Calculated properties

CoAg3Cu2 [P3m1] | HSE (remark: doubtful: it includes the strain energy of another functional's geometry) | E_form 0.1 eV atom⁻¹
MgNiSi [Pnma] | GGA-PBEsol | E_form -0.5 eV atom⁻¹
BaPdAg2 [R-3m], (10-10) facet, 8.0 Å thick film | TM | N(E) within ~0.2 eV of EF 0.363 states/eV per atom
NbWCo4 [P-3m1], Zr substituting for Nb, 1 in 6 | HSE | N(E) within ~0.4 eV of EF 0.830 states/eV per atom
BaSr2IrO6 [C2/m] | HSE | maximum local spin moment 1.750 μ_B
K2NiF4-type strontium orthotitanate, bromine incorporated on the oxygen sublattice (Br_O) (next to 1 Ti), 1 in every 20 substituted | HSE (remark: doubtful) | net spin magnetization integrated over the cell 0.500 μ_B | maximum local spin moment 0.222 μ_B
Na2Li2IrO4 [C2/m], (001) surface, 6.0 Å film | HSE | maximum local spin moment 0.591 μ_B
In3Ga3PSb5 [Cm], cadmium incorporated on the indium sublattice (Cd_In) (next to 1 P and 3 Sb), 1 in every 9 substituted | r²SCAN | lattice constant a 14.60 Å | b-axis lattice constant 4.363 Å | cell parameter along the c axis 12.55 Å | mean distance between the dopant and its 4 nearest neighbours 2.742 Å | relative change in volume per atom -0.321 %
CaZn2Sn2 [I4/mmm], (100) facet, 9.0 Å thick film | OFR2 | electron work function 3.9 eV
Y3Co [Pnma], (100) surface, 3.4 Å film | r²SCAN | surface energy per unit area 1.2 J m-2
TaNb2Ge2 [P4/mbm], aluminum incorporated on the germanium sublattice (Al_Ge), 1 in every 12 substituted | GGA-PBEsol | substitution energy 0.2 eV
XA-type Fe2CoSi, (110) facet, 3.9 Å thick film | PBEsol+SOC | net magnetization 1.5 μ_B/atom